According to LDA, a substitutional phosphorus impurity at the sulfur site (site 1 of 2) in ordered ScSe0.25S0.75 [Cmmm] (1 in 12) (remark: doubtful: it includes the strain energy of another functional's geometry) has a substitutional energy of 0.89 eV.
At the r2SCAN+rVV10 level, a substitutional magnesium impurity at the vanadium site in VLiSe2 [R3m] (1 in 7) (remark: doubtful: it includes the strain energy of another functional's geometry) shows a substitutional energy of -1.05 eV.
According to HSE06, a substitutional indium impurity at the germanium site (next to 1 Al and 3 Ge) in AlGeP [P3m1] (1 in 8) (remark: doubtful: it includes the strain energy of another functional's geometry) has a substitutional energy of 1.36 eV.
At the MACE-MPA-0 (machine-learned potential) level, a substitutional zirconium impurity at the yttrium site in ZnCuRhY3Mg3 [P3] (1 in 9) shows a substitutional energy of 0.57 eV.
At the r²SCAN level, a substitutional magnesium impurity at the gold site in purple plague (AuAl2) (1 in 8) shows a substitutional energy of 3.09 eV.
According to r²SCAN, a substitutional vanadium impurity at the aluminum site (4-fold site) in rhombohedral aluminium carbide (1 in 36) has a substitutional energy of 1.34 eV.
At the LAK level, Ni substituting for Cd in CdAs2 [I4122] (1 in 8) (remark: doubtful: it includes the strain energy of another functional's geometry) shows a substitutional energy of 1.70 eV.
At the SCAN+rVV10 level, a substitutional zinc impurity at the indium site in L21 InAu2Hf (1 in 8) (remark: doubtful: it includes the strain energy of another functional's geometry) shows a substitutional energy of -0.35 eV.
At the AM05 level, a substitutional cesium impurity at the potassium site in rhombohedral potassium niobium oxide (1 in 9) (remark: doubtful: it includes the strain energy of another functional's geometry) shows a substitutional energy of 1.04 eV.
At the AM05 level, a substitutional arsenic impurity at the cobalt site in AlCo2Si2 [P-3m1] (1 in 12) (remark: doubtful: it includes the strain energy of another functional's geometry) shows a substitutional energy of 3.98 eV.
According to HSE06, Sb substituting for Ge in NbNiGe [I4/mmm] (1 in 10) has a substitutional energy of 0.97 eV.
At the PBEsol level, a substitutional manganese impurity at the gold site in AuNa3O2 [P42/mnm] (1 in 8) shows a substitutional energy of -0.27 eV.